[r²SCAN+rVV10] VTe₂ in #194: monolayer EA = 4.97 eV, M_tot (monolayer) = 1 μB per formula unit, monolayer thickness excluding van der Waals radii = 3.47 Å, layer strain upon isolation from the bulk = -1.7 %, d_interlayer (bulk) = 6.62 Å, shortest interatomic distance between layers = 3.85 Å
[r²SCAN] hexagonal La₂O₃ in #164, complex formed by a germanium atom occupying a lanthanum lattice site and a nitrogen atom occupying an oxygen lattice site (GeLa–NO) (remark: some electrons of Ge_La–N_O(-4) may be the host's own): complex binding energy ((Ge_La-N_O)⁻⁴ formed from Ge_La⁻³ + N_O⁻¹, positive = bound) = 0.30 eV
[r²SCAN+rVV10] Ba₃SiS₅ in #62, (100)-oriented surface, Ba-terminated, with S and 2 S beneath: empty surface state depth below EC = 0.52 eV, direction-averaged surface stress (tensile positive) = 0.7 N/m
[r²SCAN] β-MoSi2 in P6222, Mo and Si on each other's sites, charge: 0: close anti-site pair energy = 5.27 eV
[r²SCAN with HSE06 band edges] PbB₄O₇ in #31, vacant oxygen site (VO), lattice site 2a (0 0.76 0.39), growth environment most favourable for its incorporation (remark: further charges may be stable): defect formation energy of the +2 charge state for EF at the valence band edge = -3.89 eV, defect formation energy of the +1 charge state for EF at the valence band edge = 0.06 eV, defect formation energy of the 0 charge state for EF at the valence band edge = 3.30 eV
[r²SCAN with HSE06 band edges] Na₂Cu₂ZrS₄ in #12, vacant sodium site (VNa), under the most favorable growth conditions for the defect (remark: further charges may be stable): defect formation energy of the -1 charge state for EF at the valence band edge = 0.67 eV
[r²SCAN+U] (NiₓMg₁₋ₓ)₂V₂O₇ (x = 0.25) in #14, random substitutional alloy: ΔEf = -2.5 eV/atom
[r²SCAN+rVV10 with HSE06 band edges] Sr₂MgSb₂ in #36, nickel atom occupying a magnesium lattice site (NiMg): number of unpaired electrons in the 0 charge state = 2, number of unpaired electrons in the -1 charge state = 1
[r²SCAN+rVV10] Sr₆GaN in #12: gallium site moment = 0.19 μB, nitrogen site moment = 0.03 μB
[r²SCAN+rVV10] Ba₃Mg₂Sb₄ in #12, (010)-oriented surface, Ba₃Mg₂Sb₄-terminated, with Ba₃Mg₂Sb₄ beneath: workfunction = 3.3 eV
[HSE06] ZnSiSb₂ in #122, vacant zinc site (VZn): transition level ε(0/-1) measured from the VBM = 0.01 eV, transition level ε(0/-1) measured down from the CBM = 1.16 eV, transition level ε(-1/-2) measured from the VBM = 0.06 eV, transition level ε(-1/-2) measured down from the CBM = 1.12 eV
[r²SCAN+rVV10] Ba₃Sr₃As₂P₄ in #189, (101̄0)-oriented surface, Ba-terminated, with 2 P beneath: E − E_VBM of occupied surface states = 0.42 eV, direction-averaged surface stress (tensile positive) = -0.2 N/m
[r²SCAN with HSE06 band edges] Ba₂Cu₂Cd₂S₅ in #12: p-type pinning level above the valence band edge = -0.08 eV, depth of the n-type pinning level below EC = 1.13 eV
[r²SCAN] Ag3SnP7 in P21/m, (001) surface, ending in 3 Ag over 3 P, from the bulk band edges: ionisation energy = 4.7 eV
[r²SCAN+rVV10] Sb₂S₃ in #11, (011)-oriented surface, S-terminated, with S and S beneath: direction-averaged surface stress (tensile positive) = -0.3 N/m
[r²SCAN+rVV10] C2H7NaO4S2 in Pna21: energy cost of exfoliation per unit area (ΔE_exf) = 20.4 meV/Å², layer exfoliation energy (ΔE_exf) = 19 meV atom⁻¹, IE (monolayer) = 6.14 eV, monolayer EA = 1.30 eV, monolayer thickness excluding van der Waals radii = 12.89 Å
[r²SCAN] TbNi₂B₂C in #139, (001)-oriented surface, B-terminated, with 2 Ni beneath and, on the other side, TbC-terminated, with B beneath: avg. surface energy γs = 2.07 J m-2, mean surface stress (fxx + fyy)/2 (tension positive) = 1.0 N/m
[r²SCAN+rVV10] Cd0.257Mg0.743Se in F-43m, random alloy: ΔEf = -1.3 eV/atom
[r²SCAN] Mg₂Ge₀.₄₈₆Si₀.₅₁₄ in #225, random substitutional alloy: ΔEf = -0.3 eV/atom
[RPA+ on HSE06's orbitals] zinc-blende ZnS, diffusion of interstitial fluorine, charge state -1 (remark: this method missed its lab check): ΔEm for three-dimensional migration = 1.34 eV
[HSE06] Ga3AlO6 in R-3, (10-11) surface, ending in AlO over O, from the bulk band edges: CBM depth below vacuum = 2.9 eV
[r²SCAN+rVV10 with HSE06 band edges] MgZnSe₂ in #31, lithium atom occupying a zinc lattice site (LiZn), under the most favorable growth conditions for the defect (remark: further charges may be stable): midgap formation energy = 0.12 eV
[r²SCAN] TaNb₂O₆ in #136, neutral vacant oxygen site (VO), 8j site at (0.3, 0.3, 0.34), O-rich conditions: formation energy E_f = 5.5 eV
[DD-RSH-CAM] CaSeO4 in I41/a, Li on Ca's site (remark: further charges may be stable): transition level ε(+1/-1) measured from the VBM = 2.41 eV, transition level ε(+1/-1) measured down from the CBM = 5.72 eV